When Co2Ag3Cu3 (space group Amm2, no. 38) (shear strain of +1.5% between the [010] and [001] directions) is calculated with PBEsol, the calculated E_gap is 0.00 eV.

When Hf2Sn3S4Se6 (space group P3m1, no. 156) (+1.5% (0001) biaxial strain) is calculated with TASK, the electron band mass is 0.61 m_0.

When NbWMoS6 (space group P3m1, no. 156) is calculated with HSE06+D3(BJ), the ΔH_f is -1.10 eV/atom.

We ran PET-OMat-S (machine-learned potential) on TaAg2Al2Ge (space group I4/mmm, no. 139) (remark: doubtful: the cell is unstable against strain in DFT) and found that its C11 is 126.3 GPa, its C12 is 121.0 GPa, its C13 is 63.30 GPa, its C33 is 144.6 GPa and its C44 is -103.2 GPa.

When Ca4In4AsP3 (space group Pm) is calculated with r2SCAN, the ΔH_f is -0.82 eV/atom.

When Sc5Co4Pb (space group P4/mmm, no. 123) is calculated with PBEsol, the atomic volume is 16.5 Å³/atom.

When Co3GaC (space group Pm-3m, no. 221) is calculated with HSE06, the isotropic aggregate V_P is 6.913 km/s, the transverse elastic wave velocity in the polycrystal is 3.580 km/s and the Debye temperature Θ_D from the average sound velocity is 555.6 K.

We ran PBEsol on Sr2CaO2I2 (space group C2/m, no. 12) and found that its transverse elastic wave velocity in the polycrystal is 1.825 km/s and its Debye temperature Θ_D from the average sound velocity is 204.5 K.